1. CrOCl, sheet: GGA-PBE electron affinity 4.80 eV
2. Au2CdSiSe4 (space group I-4): MACE-MPA-0 (machine-learned potential) formation energy -0.25 eV/atom
3. rhombohedral C4 Nb2 Ta1 V1 (space group R3m, rhombohedral), ε_[0001] = +0.5%, uniaxial: GGA-PBE volume 10.7 Å³/atom
4. cubic V1 Zr1 (space group Pm-3m, cubic): GGA-PBE density of states within about 0.4 eV of the Fermi level 1.135 states/eV per atom, largest spin moment on one atom 2.653 μB